{"compound": "Mo on Hf's site in amorphous Hf41Si11N48", "system": "mean over sites", "method": "RPBE on r²SCAN geometries", "remark": "not checked against measurements; a learned potential made the glass; the electronic state varies in some hops; sites were chosen for an easy hop of the host's atom", "jump barrier into an adjacent hafnium vacancy [eV]": 1.43}